First-principles data

Task: estimate the DFT (PBE) result for In4GaAlP6 (Pm) (+3% uniaxial strain along [100], other dimensions held).
Answer: average distance from each atom to its closest neighbor 2.488 angstrom, shortest P–neighbor distance in the first coordination shell 2.410 angstrom and maximum first-shell P–neighbour separation r_max 2.635 angstrom

Q: What does DFT-LDA give for SnSi3C4 (P-43m, No. 215) (uniaxial ε_[111] = -3.6%, ε_⊥ = 0)?
A: The average distance from each atom to its closest neighbor is 1.885 angstrom, the shortest Si–neighbor distance in the first coordination shell is 1.856 angstrom and the maximum first-shell Si–neighbour separation r_max is 1.889 angstrom.

Q: What does DFT (PBEsol) give for defect chalcopyrite CdAl2Se4 (I-4, No. 82) (+2.4% biaxial strain parallel to (001), zero out-of-plane strain)?
A: The average distance from each atom to its closest neighbor is 2.454 angstrom, the shortest Se–neighbor distance in the first coordination shell is 2.417 angstrom and the maximum first-shell Se–neighbour separation r_max is 2.671 angstrom.

Task: estimate the PBE+D3(BJ) result for InSb3Se2Te4 (Cm, No. 8) (same cell size and shape as BiSb3Se2Te4).
Answer: average distance from each atom to its closest neighbor 2.943 angstrom and average In-site bond length (6 nearest neighbors) 3.003 angstrom

Q: What does DFT (PBEsol) give for LaAs3O9 (C2221) (on the lattice of LaP3O9)?
A: The average distance from each atom to its closest neighbor is 1.728 angstrom and the average As-site bond length (4 nearest neighbors) is 1.709 angstrom.

Task: estimate the DFT (PBEsol) result for a sheet of VS2.
Answer: average distance from each atom to its closest neighbor 2.332 angstrom, thickness excluding van der Waals radii 2.950 angstrom, lattice parameter a 3.128 angstrom and average V-site bond length (6 nearest neighbors) 2.332 angstrom

Task: estimate the DFT (PBEsol) result for ZrN (P63/mmc) (+1% uniaxial strain along [0001], other dimensions held).
Answer: average distance from each atom to its closest neighbor 2.285 angstrom, shortest N–neighbor distance in the first coordination shell 2.285 angstrom and maximum first-shell N–neighbour separation r_max 2.285 angstrom

Q: What does rVV10 give for PbMnCl6 (Pmma, No. 51) (same cell size and shape as PbTiCl6)?
A: The average distance from each atom to its closest neighbor is 2.590 angstrom and the average Mn-site bond length (6 nearest neighbors) is 2.428 angstrom.

Task: estimate the DFT (PBEsol) result for In2Al3As5 (I-4m2) (+1.5% shear strain between [100] and [001]).
Answer: average distance from each atom to its closest neighbor 2.496 angstrom, shortest Al–neighbor distance in the first coordination shell 2.464 angstrom and maximum first-shell Al–neighbour separation r_max 2.490 angstrom

Task: estimate the PBE+D3(BJ) result for Hf2TiSnS8 (Cm, No. 8) (+3% biaxial strain parallel to (100), zero out-of-plane strain).
Answer: average distance from each atom to its closest neighbor 2.512 angstrom, shortest Ti–neighbor distance in the first coordination shell 2.395 angstrom and maximum first-shell Ti–neighbour separation r_max 2.572 angstrom

Task: estimate the DFT (PBEsol) result for corundum-type Ti2O3 (R-3c) (+3% biaxial strain in the (0001) plane, other dimensions held).
Answer: average distance from each atom to its closest neighbor 2.052 angstrom, shortest O–neighbor distance in the first coordination shell 2.052 angstrom and maximum first-shell O–neighbour separation r_max 2.083 angstrom

Task: estimate the DFT (PBE) result for Pb2HfTiO6 (Pmm2, No. 25) (-3% biaxial strain parallel to (001), zero out-of-plane strain).
Answer: average distance from each atom to its closest neighbor 2.034 angstrom, shortest O–neighbor distance in the first coordination shell 1.781 angstrom and maximum first-shell O–neighbour separation r_max 2.049 angstrom

Q: What does DFT (PBEsol) give for an isolated sheet of Cs2Se?
A: The average distance from each atom to its closest neighbor is 3.471 angstrom, the thickness excluding van der Waals radii is 3.036 angstrom, the lattice parameter a is 5.406 angstrom and the average Se-site bond length (6 nearest neighbors) is 3.471 angstrom.

Q: What does DFT (PBE) give for CdZnSeTe (R3m, No. 160) (-3.6% biaxial strain parallel to (10-10), zero out-of-plane strain)?
A: The average distance from each atom to its closest neighbor is 2.517 angstrom, the shortest Se–neighbor distance in the first coordination shell is 2.423 angstrom and the maximum first-shell Se–neighbour separation r_max is 2.622 angstrom.

Task: estimate the DFT (PBE) result for an isolated sheet of Sb2Te3 (uniaxially strained by +0.8% along a shortest lattice vector).
Answer: average distance from each atom to its closest neighbor 3.052 angstrom, thickness excluding van der Waals radii 7.388 angstrom, shortest Te–neighbor distance in the first coordination shell 3.017 angstrom, maximum first-shell Te–neighbour separation r_max 3.195 angstrom and transverse in-plane strain ε_trans -0.202 %

Q: What does DFT (PBEsol) give for TiPtPd2Si4 (Pm, No. 6) (uniaxial ε_[010] = -3%, ε_⊥ = 0)?
A: The average distance from each atom to its closest neighbor is 2.444 angstrom, the shortest Si–neighbor distance in the first coordination shell is 2.410 angstrom and the maximum first-shell Si–neighbour separation r_max is 2.663 angstrom.